Calculated properties

(111)-oriented TiN with one NH on every N site of the next growth layer, surface N atom (bonded to 3 Ti, and to Si of the adsorbate; 0.1 Å above the adsorbate-free surface's top heavy atom) beside the adsorbed product of the step N-H* + SiH2Cl2 → N-SiH2Cl* + HCl, adsorbate coverage of 1.08 per nm²
functional: r²SCAN+rVV10
remark: an idealized termination; the product may have lower forms
shortest bond length N-Ti: 2.06 Å
longest bond length N-Ti: 2.09 Å
bond length N-Si (to the adsorbate): 1.68 Å